Simulation summary

## CrB-type ScSi (space group Cmcm), (110) top surface, current in that plane and perpendicular to [001], single crystal with fully diffuse surfaces
r2SCAN + a Boltzmann size-effect model results
remark: not checked against measurements; its bulk resistivity comes from a calculation that missed its lab check
resistivity of a 5 nm wide square wire at 295 K: 118 μΩ-cm
resistivity of a 10 nm wide square wire at 295 K: 73.4 μΩ-cm
resistivity of a 20 nm wide square wire at 295 K: 51.5 μΩ-cm

## L12 PdCu3 (space group Pm-3m), averaged over orientations, single crystal with fully diffuse surfaces
r2SCAN+SOC + a Boltzmann size-effect model results
remark: not checked against measurements; its bulk resistivity comes from a calculation that missed its lab check
resistivity of a 5 nm wide square wire at 295 K: 19.5 μΩ-cm
resistivity of a 10 nm wide square wire at 295 K: 11.3 μΩ-cm
resistivity of a 20 nm wide square wire at 295 K: 7.03 μΩ-cm
resistivity of a 50 nm wide square wire at 295 K: 4.43 μΩ-cm

## B11 TiCu, (101) single crystal, transport along [010], fully diffuse surface scattering (p = 0)
r2SCAN + a Boltzmann size-effect model results
remark: not checked against measurements; its bulk resistivity comes from a calculation that missed its lab check
resistivity of a 5 nm wide square wire at 295 K: 34.4 μΩ-cm
resistivity of a 10 nm wide square wire at 295 K: 25.1 μΩ-cm
resistivity of a 20 nm wide square wire at 295 K: 20.4 μΩ-cm

## CaCo2Si2 (space group I4/mmm), averaged over orientations, single crystal with fully diffuse surfaces
PBEsol + a Boltzmann size-effect model results
remark: not checked against measurements; its bulk resistivity comes from a calculation that missed its lab check
resistivity of a 5 nm wide square wire at 295 K: 42.3 μΩ-cm
resistivity of a 10 nm wide square wire at 295 K: 27.1 μΩ-cm
resistivity of a 20 nm wide square wire at 295 K: 19.4 μΩ-cm
resistivity of a 50 nm wide square wire at 295 K: 14.8 μΩ-cm